First-principles data

| Crystal | System | Functional | Remark | Cl-W bond distance [Å] | Perpendicular height above the outermost heavy atom of the adsorbate-free substrate [Å] |
|---|---|---|---|---|---|
| bare, unpassivated (110) NiAl | Cl atom (bonded to W) of intact adsorbed WCl6, surface coverage 1.08 nm⁻² | r2SCAN+rVV10 | partly dissociated, with a bond stretched by over 18%; may be in another magnetic state; at best metastable, as a reacted form is lower | 2.33 | 4.5 |